Calculations on a surface Ge atom (bonded to 3 Ge, and to Si of the adsorbate; 0.5 Å below the adsorbate-free surface's top heavy atom) beside reacted SiHCl3 (split into Cl2HSi (on Ge) and Cl (on Ge)) on unpassivated germanium (100) in the p(2×2) tilted-dimer structure (coverage 0.78 per nm²) with r2SCAN ΔSCF on r2SCAN+rVV10 geometries (remark: its lab check passed, but had no case like this; a 3p hole stands in for the 3d one; other products may be lower) yield a BE(Ge 3d5/2) relative to E_vac of the surface prior to adsorption (single-line experimental calibration) of 33.90 eV, a Ge 3d5/2 chemical shift referenced to the substrate's own Ge 3d5/2 line of 0.10 eV, an initial-state Ge 3d5/2 chemical shift referenced to the substrate signal of 0.00 eV and a final-state component of the Ge 3d5/2 CLS (referenced to the substrate line) of 0.10 eV.